DFT results

| formula | space group | system | method | remark | result |
|---|---|---|---|---|---|
| MoO on Si-terminated tetragonal MoSi2(112) with 16.9 preadsorbed Si atoms/nm² | - | supercell area of 1.24 nm² | r2SCAN+rVV10//rev-vdW-DF2 | the same calculation in rev-vdW-DF2 missed its lab check on clean surfaces; the surface itself rearranges; the layer rearranges into a lower form than its reference; the layer has a lower arrangement that the search missed | formation energy, ΔE_form, using solid Mo, H2O gas and H2 gas as references -0.49 eV; E_ads − E_ads(clean surface), positive if weaker 0.24 eV |
| reaction MoO2(acac)2* → MoO(acac)2* + O* on Mo(321) | - | acac: acetylacetonate | rev-vdW-DF2 | the barrier may be far too high, as the path may not begin at the reactant's lowest pose | breaking Mo-O bond distance at the TS 2.25 Å; magnitude of the TS imaginary frequency with the slab atoms held fixed 86 cm-1; net Bader charge on the adsorbate in the activated complex -2.81 e; ZPVE correction to the forward barrier height -0.02 eV |
| dipolar dissociation (DD) channel e⁻ + TiF3Cl → Cl⁻ + [TiF3]⁺ + e⁻ (gas phase) | - | - | B2GP-PLYP-D3(BJ)//ωB97X-D3(BJ) | not checked against measurements | thermodynamic energy threshold E_thr at 0 K 9.91 eV |
| low-density non-crystalline InGaZnO4 (mass density 4.75 g/cm³) | - | Ga atom (with a share of the trapped electrons; neighbours O at 1.87, 1.89 and 1.94 Å; nearest metal In at 2.95 Å; 1.7 Å from the defect) at an O vacancy (charge 0; the missing O was bonded to 1 In, 1 Ga and 1 Zn; nearest metals In at 1.7 Å, Ga at 1.7 Å, Zn at 2.4 Å, Ga at 3.0 Å and Zn at 3.7 Å) | r2SCAN ΔSCF | not checked against measurements; a learned potential made the glass | XPS chemical shift ΔEb of the Ga 2p level relative to its mean in the defect-free film -0.18 eV |
| the gas-phase reaction BHCl2 → BCl2 + H | - | - | CCSD(T)//PBE0-D3(BJ) | not checked against measurements | bond strength as the dissociation enthalpy at T = 298 K 437.8 kJ/mol |
| NbCl5 on the bare tungsten (110) surface | - | molecular adsorbate, areal density 0.88 nm⁻² | rev-vdW-DF2 | the same calculation in r2SCAN+rVV10 missed its lab check; at best metastable, as a reacted form is lower in r2SCAN+rVV10 | energy of adsorption, negative when adsorption is favorable -4.32 eV |
| gaseous YCl3(OMe2)⁺ | - | doublet, cation of: trichloro(dimethyl ether)yttrium | ωB97X-D3(BJ) | - | largest ∠Cl–Y–O 111 deg |
| Si dangling bond with two Ge back bonds and one O back bond near the interface between a HfO2/SiO2 stack and Si0.75Ge0.25(001) strained to the Si lattice constant | - | 0.4 Å into the Si0.75Ge0.25 from interface 4, the lower (001) face of Si0.75Ge0.25 against SiO2, total charge +1, reaction: Si-H → bare Si + H in a nearby bond | hybrid DFT (HSE06) | one path at one site in one model; this method missed its lab check | energy of the transition state relative to the neutral passivated site alone and a hole at the valence edge of Si0.75Ge0.25 2.90 eV; energy of the final state relative to the neutral passivated site alone and a hole at the valence edge of Si0.75Ge0.25 1.90 eV |
| hexagonal TaB2 | P6/mmm | Co_i migration | DFT (r2SCAN) | not checked against measurements; the ideal crystal is unstable in this method | barrier to migration parallel to the (001) plane 3.06 eV; activation energy for migration in three dimensions 3.25 eV; transition-state solution energy of Co, highest saddle, vs. elemental bulk Co 7.14 eV; energy of the true interstitial relative to the lowest-energy configuration, in which it occupies a host site 2.80 eV; diffusion barrier between interstitial sites, excluding paths that rest on a host atom's site 0.26 eV |
| amorphous SiO2 with 4.1 OH per nm² | - | reaction O-H* + (O)2Si(SiCl3)Cl* → (O)3Si(SiCl3)* + HCl (later ligand exchange; following O-H* + Si2Cl6 → O-Si(SiCl3)Cl2* + HCl and then O-H* + O-Si(SiCl3)Cl2* → (O)2Si(SiCl3)Cl* + HCl; the grafted Si is bonded to two O of the surface; SiCl3 = trichlorosilyl), 1.45 nm² cell | HSE06-D3(BJ)//r2SCAN+rVV10 | r2SCAN+rVV10 missed its lab check on barriers; may be largely strain; one patch of a glass that a learned potential made | ΔE‡ 2.96 eV; Eb,rev referenced to the adsorbed products 0.96 eV |
| Ir(acac)(CO)2/O2/H2 thermal ALD process for Ir on Ir(211) | - | doses: 10 Pa for 2 s then 100 Pa for 10 s then 100 Pa for 10 s, with 5 s purges, acac: acetylacetonate | a mean-field microkinetic model on rev-vdW-DF2 (worse than guessing on published processes) | this model missed its lab check; every site acts as a step edge in the model; the precursor already loosens a ligand as it lands; the model has no sink for the precursor's carbon, so any that stays limits growth; no growth of Ir, with solid C favoured; that may be false, as this functional puts deposition too far uphill; not yet steady | net Ir loading per cycle at T = 100 °C 0.013 atoms/nm² |
| hydroxylated m-HfO2(-111) with 2.3 terminal and 2.3 bridging OH groups per nm² | - | band of the skeletal bend at Hf bonded to six O (mixed with the skeletal bend at Mo bonded to five C and O; skeletal bend at Hf bonded to seven O; one mode per cell) at the reacting site after the step Mo(CO)6 → Mo(CO)5* + CO, 1.3 nm² surface cell | DFT (PBEsol) | not checked against measurements; the product may have lower forms; less sure, as it couples to atoms that were held; rough, from few k-points | absolute IR intensity A per cell (E ∥ surface, both directions summed) 66 km/mol |
| wurtzite GaN | P63mc | Mn on Ga's site next to a vacancy of Ga, net spin 5 μB at charge 0 and 4 μB at charge -1 | DD-r2SCAN | the spin is unsure | E(0/−) - E_VBM 1.71 eV; E_CBM - E(0/−) 1.98 eV |
| 4H-SiC | - | As–N complex (As_Si–N_C), 4H polytype, charge +1, spin 1/2, on the hexagonal site of C and the quasi-cubic site of Si, about Cs symmetry, nucleus: C with 4 Si at 1.88 to 1.89 Å, 4.69 Å from the atom with the most spin | hybrid DFT (HSE06) | - | ¹³C isotropic hyperfine parameter a_iso 14.1 MHz; axial component b of the carbon-13 hyperfine tensor (A∥ = a + 2b) 1.64 MHz; Voronoi spin population of the atom 0.016 electrons; PAW-sphere s spin population of the atom 0.002 electrons; p contribution to the site's PAW-sphere spin magnetisation 0.009 electrons |
| a-WO3 surface (4.1 OH nm⁻²) representing the native oxide of tungsten | - | reaction O-H* + Ru(tmm)(CO)3 → O-Ru(CO)3(tmm·H)* (Ru(tmm)(CO)3 = tricarbonyl(trimethylenemethane)ruthenium) at a full inhibitor layer of butylphosphonic acid (bound by BuPO3H2 + OH* → PC4H10O3* + H2O; 1.4 per nm²), surface cell area 1.46 nm² | HSE06-D3(BJ)//r2SCAN+rVV10 | not checked against measurements; one patch of a glass that a learned potential made | TS energy relative to separated reactants -0.10 eV; energy barrier with respect to the adsorbed state 0.73 eV; ΔE‡ shift of the TS level by the inhibitor (inhibited − uninhibited, best site on each) -0.28 eV; E(adsorbed products) − E(separated reactants) -1.06 eV |
| M-phase (P21/c) Hf0.5Zr0.5O2 (-101) film with 8 layers of metal ions and vacuum on both sides | - | alternately stacked Hf and Zr planes, 2 F replacing one O at a coverage of 2 substitution(s) per 35 Å² cell on each face | r2SCAN+rVV10 | not checked against measurements | average metal–oxygen bond distance for surface O bonded to 3 cations 2.07 Å; average Bader charge of 3-fold coordinated surface O -1.29 e |
| t-ZrO2 | - | Pd on the Zr site (Pd_Zr) | hybrid DFT (HSE06) | less sure for a partly filled d or f shell; an unsure finite-size correction; the host's gap may be too narrow | E(6+/2+) - E_VBM 0.76 eV; E_CBM - E(6+/2+) 4.98 eV |
| amorphous SiBCN with 8% H (modelled as Si28B24N54C8H10) | - | one Ne atom, at one cell's bottleneck, in a ring of 7 Si, 2 B and 9 N atoms, centred 1.73 Å from the nearest atom of the undisturbed glass, closest contact Ne to H 1.84 Å | r2SCAN on r2SCAN+rVV10 geometries | not checked against measurements; the glass is a bond-switching model; the top is approximate, as no saddle converged | permeation energy barrier ΔE_perm (top of the easiest pathway through the glass, with the free gas as zero) 0.20 eV; energy barrier for diffusion along the easiest path through the glass (highest point minus lowest-energy site) 0.27 eV |
| clean Si(001)-2×1, strained by +3.0% in its plane | - | reaction Ge (second layer) + Si (top layer) → Ge (top layer) + Si (second layer) (direct exchange between the top two layers; the two bonded atoms swap places directly, with no adatom or vacancy to help), 2.51 nm² cell | r2SCAN+rVV10 | not checked against measurements; a bare dimer is flat rather than buckled in some state; on this stretched face a flat dimer may be lower; other bonds change too | energy of the products relative to the reactants -0.29 eV |
| the reaction NH2* + O* → NH* + OH* on Cu(111) | - | - | rev-vdW-DF2 | not checked against measurements | reaction energy for separately adsorbed reactants and products -0.15 eV |
| OH⁻-mediated Sc–O bond scission in the Sc2O3 model cluster Sc(OH)F(H2O)-OSc(OH)2(H2O) in water | - | with 3 extra water molecules treated explicitly, 1 mol L⁻¹ etchant, via hydrolysis | ωB97M-V/SMD//B3LYP-D4 | this method missed its lab check; the metal has fewer neighbors than in many solids, so may react far more easily than its film; the metal may hold too few waters; ωB97M-V's barriers on metals are below measured ones; forms with a further bridge, which can be much lower, were left out | largest free energy barrier at 25 °C measured from the reactants or any preceding minimum 46.8 kJ/mol; log10(k_Eyring/s⁻¹) per bond at 25 °C with 1 mol/L etchant 4.6 |
| C5H5 adsorbate layer on TiN(100) terminated by both N and Ti | - | supercell area of 1.07 nm² | rev-vdW-DF2 | - | WF at 0.9 per nm² 3.63 eV; Δq_Bader per adsorbate (mean, negative for electron gain) at 0.9 nm⁻² -0.58 e; WF at 1.9 per nm² 3.99 eV; Δq_Bader per adsorbate (mean, negative for electron gain) at 1.9 nm⁻² -0.56 e; WF at 2.8 per nm² 4.28 eV; Δq_Bader per adsorbate (mean, negative for electron gain) at 2.8 nm⁻² -0.55 e |
| Si(110):H with one Si–H bond per top-layer atom | - | reaction Si-H* + BCl3 → Si-BCl2* + HCl, surface cell area 1.25 nm² | ωB97M-V//r2SCAN+rVV10 | not checked against measurements | E(adsorbed products) − E(separated reactants) 0.65 eV; reaction energy from the separated reactants to the separated products 0.81 eV; desorption energy of the gaseous by-product 0.16 eV |
| β-Si3N4(0001) surface with 6.0 NH2 and 6.0 NH groups per nm² | - | etch step (*N)2SiF2 + Cl2(g) → (*N)SiClF2 + *NCl (Cl2 breaking the Si-N back bond; once the site has reacted with 1 HF; the site also has a dative bond to *NH2), 1.50 nm² supercell | transition-state theory on r2SCAN+rVV10 | this method missed its lab check on barriers; a higher saddle may lie on the way; a lower path may exist | log10 of the rate per empty site in s⁻¹ for gas-phase reactant at 1 Torr crossing the barrier at 25 °C -12.8; log10 of the rate per empty site in s⁻¹ for gas-phase reactant at 1 Torr crossing the barrier at 250 °C -6.4; log10 of the rate per empty site in s⁻¹ for gas-phase reactant at 1 Torr crossing the barrier at 600 °C -2.8; log10 of the rate coefficient in s⁻¹ for crossing the activation barrier from the adsorbed state, 25 °C -11.6; log10 of the rate coefficient in s⁻¹ for crossing the activation barrier from the adsorbed state, 250 °C -1.3; log10 of the rate coefficient in s⁻¹ for crossing the activation barrier from the adsorbed state, 600 °C 4.2 |